DFT results

We ran DFT-r2SCAN on Bi2 C1 Ti2 in R$\bar{3}$m, no. 166 and found that its magnetic moment is 0.00 μB per atom. We ran DFT-PBEsol on Ba$_{4}$Al$_{2}$Hf$_{2}$O$_{11}$ (barium aluminum hafnium oxide) in P6$_{3}$/mmc, no. 194 (compare: mixture) and found that its band gap calculated with the PBEsol functional is 2.01 eV. We ran r2SCAN on GaSb containing 10^18.5 Be atoms/cm³, grown at 600 °C and anion richness 0.5 (0 = anion-poor, 1 = anion-rich) and found that its log₁₀ of the free-hole density n$_{h}$ in cm⁻³ is 18.68, its log10 of the solubility limit in cm⁻³ is 20.30 and its supersaturation in energy terms is -0.610 eV. We ran r2SCAN+rVV10 on a (101)-oriented surface of ZrMoRu$_{2}$ intermetallic in I4/mmm, no. 139 and found that its surface energy σ is 2.46 J/m2. We ran DFT-r2SCAN on NdIrGe$_{3}$ (neodymium iridium germanide) in I4mm, no. 107 and found that its ΔE$_{f}$ is -0.71 eV atom⁻¹. When NiGaSb (nickel gallium antimonide) in R$\bar{3}$m, no. 166 is calculated with DFT-r2SCAN, the magnetic moment is 0.00 μB per atom. When Cd1 Cl2 F4 Pb2 in I4/mmm, no. 139 is calculated with r2SCAN+U, scaled to measurement, the E$_{em}$(Mn²⁺) from r²SCAN+U is 2.30 eV. When Ti$_{2}$Mo$_{5}$S$_{13}$ (titanium molybdenum sulfide) in R3, no. 146 is calculated with DFT-r2SCAN, the calculated band gap E$_{g}$ is 0.00 eV. We ran DFT-PBEsol on a 3C-AlGaN$_{2}$ voltage-blocking layer 7 µm thick with a dopant concentration of 2·10¹⁵ cm⁻³ and found that its energy relative to the constituent binaries is 16.0 meV atom⁻¹. When wurtzite ZnS in P6$_{3}$mc, no. 186 is calculated with DFT-r2SCAN, the magnetic moment is 0.00 μB per atom. We ran DFT-r2SCAN on CaAlSi (calcium aluminum silicide) in P6$_{3}$/mmc, no. 194 (ISPIN = 1) and found that its ΔE$_{f}$ is -0.45 eV atom⁻¹. We ran DFT-PBEsol on Ca$_{2}$Zr$_{3}$S$_{8}$ (calcium zirconium sulfide) in R$\bar{3}$m, no. 166 and found that its calculated direct band gap is 1.17 eV.